baddeleyite-type hafnium oxide, Os(Hf) defect, overall spin moment 2 μB when the defect charge is 0, 1 μB when it is -1
functional: DD-r2SCAN
remark: such values missed their lab check
vertical emission energy if radiative (electron capture at charge 0): 1.71 eV
vertical photoionization energy (electron release from charge -1): 3.49 eV